DFT results

| Crystal | Symmetry | Case | Method | Remark | Result | measured |
|---|---|---|---|---|---|---|
| FePbGe | P4/mbm | - | r2SCAN | - | DOS within ~0.4 eV of E_F 0.564 states/eV per atom; spin polarization around the Fermi energy -30.55 %; highest spin moment of any atom 2.748 Bohr magnetons | - |
| chalcopyrite CuAlSe2 | - | -0.5% [001] uniaxial strain | HSE06 | - | a-axis length 5.642 angstrom; unit cell dimension c 10.98 angstrom; D_calc 4.723 g/cm^3; nearest-neighbor distance averaged over all atoms 2.410 angstrom; minimum first-shell distance around Cu 2.445 angstrom; largest Cu–ligand distance in the first coordination shell 2.445 angstrom | unstrained CuAlSe2 (chalcopyrite, I-42d): a = 5.617, c = 10.92 Å (298 K), density 4.7 g/cm³ |
| K4In4As3P | P1 | - | HSE06 | - | atomic volume 31 Å³ per atom | - |
| VRu3 | I4/mmm | - | RPA@PBEsol | doubtful: it includes the strain energy of another functional's geometry | formation energy from the elements -0.1 eV per atom | - |